First-principles data

crystal & space group & case & theory & total spin moment per cell [μ_B] & largest single-site spin moment (m$_{max}$) [μ_B] \\
\hline
ScAsO$_3$ & R3m & Si$_\text{As}$, 1-in-7 replacement & r²SCAN-L & 1 & 0.314 \\